At the r2SCAN with HSE06 band edges level, a Te vacancy (VTe) in LaAgOTe (P4/nmm) shows a (2+/0) defect level above the top of the valence band of 0.40 eV, a (2+/0) defect level below the bottom of the conduction band of 1.99 eV, an acceptor ionization energy (0/1−) of 1.77 eV and a (0/1−) defect level below the bottom of the conduction band of 0.63 eV.
At the r2SCAN with HSE06 band edges level, interstitial Al in rutile TiO2 (P42/mnm) (remark: further charges may be stable) shows a full width at half maximum of the emission band at 300 K for hole capture at charge +2 of 0.58 eV.
At the DFT (r2SCAN) level, the aluminum–antimony anti-site defect pair in Nb5AlSb2 (I4/mcm) (charge: 0) shows an energy cost of swapping two nearby atoms of 0.65 eV.
According to r2SCAN with HSE06 band edges, Na on Ba's site in cubic BaF2 (Fm-3m) (remark: further charges may be stable) has a PL band width W(300 K) for electron capture by the 0 state of 1.00 eV.
At the DFT (r2SCAN) level, the (3 1 2) surface plane of Ta4Rh5Sb5 (I-4) (terminated by RhSb over Ta4Rh3Sb4, from the bulk band edges) shows an E_vac − E_VBM of 4.83 eV.
According to r2SCAN with HSE06 band edges, N on O's site in Ca4Ta2O9 (P21/c) (site 4e at 0.48 0.21 0.22) (remark: further charges may be stable) has a PL band width W(300 K) for electron capture by the 0 state of 0.73 eV.
At the DFT (r2SCAN) level, the (0 1 0) surface plane of Ca3IrO6 (P21/c) (terminated by O over O) shows a surface relaxation Δz of the outer O atoms (relative to the slab center, outward positive) of -0.17 angstrom.
At the DFT (r2SCAN) level, the (0 1 1) surface plane of Fe5CoAl6 (P2/m) (terminated by a half-occupied layer of Co over Al) shows an electron work function of 4.41 eV.
According to DFT (r2SCAN), a chemically disordered alloy of Lu0.25Bi0.75VO4 (I41/amd) has a heat of formation of -2.39 eV/atom.
According to DFT (r2SCAN), the (1 0 0) surface plane of Ru2HfSi (Fm-3m) (terminated by a half-occupied layer of Ru over HfSi, from the bulk band edges) has an EA of 2.91 eV.
According to hybrid DFT (HSE06), Ga migration by the vacancy mechanism in Si (Fd-3m) (diamond-cubic, on Si's site, paired with a vacancy of Si, charge 0, unpaired electrons: 1) has a migration barrier in all three dimensions of 1.53 eV and a maximum saddle-point energy of jumps in which the solute moves of 0.30 eV.
At the r2SCAN with HSE06 band edges level, a Mg vacancy (VMg) in MgP4 (P21/c) (Δμ at the growth limit of lowest defect ΔHf) (remark: further charges may be stable) shows a formation energy (charge 0, Fermi level at VBM) of 3.09 eV, a formation energy (charge -1, Fermi level at VBM) of 3.13 eV and a formation energy (charge -2, Fermi level at VBM) of 3.29 eV.
According to hybrid DFT (HSE06), the (1 0 0) surface plane of Ba2FeTaO6 (Fm-3m) (terminated by FeTaO4 over Ba2O2, from the bulk band edges) has an E_vac − E_VBM of 7.39 eV.
According to r2SCAN with HSE06 band edges, Al incorporated on the Hf sublattice (AlHf) in NaHf2(AsO4)3 (R-3c) (remark: further charges may be stable) has an acceptor ionization energy (0/1−) of 1.68 eV and a (0/1−) defect level below the bottom of the conduction band of 4.52 eV.
At the r2SCAN+rVV10 level, the (011) surface of Ga4BiAs3 (Amm2) (ending in Ga over Ga and 2 As and, on the other side, ending in BiAs over 2 Ga) shows a surface energy γ̄ (mean of top and bottom surfaces) of 0.91 J/m^2 and a directionally averaged mean tensile surface stress f of 1.5 N/m.
At the DFT (r2SCAN) level, the (1 0 0) surface plane of UFeGa5 (P4/mmm) (terminated by 3 Ga over UFeGa2 and, on the other side, terminated by UFeGa2 over 3 Ga) shows a surface energy γ̄ (mean of top and bottom surfaces) of 1.57 J/m^2 and a directionally averaged mean tensile surface stress f of 2.1 N/m.
At the DFT (r2SCAN) level, the (1 0 0) surface plane of SmEr3S6 (P21/m) (terminated by S over Er, from the bulk band edges) (remark: 4f levels left out) shows an E_vac − E_VBM of 5.33 eV.
According to r2SCAN with HSE06 band edges, Al incorporated on the Ti sublattice (AlTi) in Ag2TiF6 (P42/mnm) (remark: further charges may be stable) has a N_unpaired (q = 0) of 1 and a N_unpaired (q = -1) of 0.00.
At the r2SCAN+rVV10 level, the (001) surface of Sr3Se2S (Immm) (ending in half a plane of SrS over Sr, from the bulk band edges) shows an E_vac − E_VBM of 4.58 eV.
According to DFT (r2SCAN), the (11-20) surface plane of ErPdTl (P-62m) (terminated by 2 Er over Tl) has an electron work function of 3.66 eV.
At the DFT (r2SCAN) level, the (0 0 1) surface plane of MnFeB2 (P21/m) (terminated by Mn over B and, on the other side, terminated by Fe over B) shows a surface energy γ̄ (mean of top and bottom surfaces) of 2.94 J/m^2 and a directionally averaged mean tensile surface stress f of 0.2 N/m.
According to r2SCAN with HSE06 band edges, a Ge antisite on the Al site (GeAl) in Al4GeO8 (C2/m) (Wyckoff position 4i (0.24, 0, 0.64)) has a (1+/1−) defect level above the top of the valence band of 4.97 eV and a (1+/1−) defect level below the bottom of the conduction band of 0.98 eV.
According to DFT (r2SCAN), a chemically disordered alloy of GeSn (75.6% Sn) (Fd-3m) has a ⟨dNN(Ge–Ge)⟩ of 2.53 angstrom, an average Ge–Sn bond length of 2.68 angstrom and a ⟨dNN(Sn–Sn)⟩ of 2.82 angstrom.
At the DFT (r2SCAN) level, the (1 1 -1) surface plane of Ag3F8 (P21/c) (terminated by a half-occupied layer of F over F, Ag, a half-occupied layer of F and F, from the bulk band edges) shows an EA of 8.12 eV.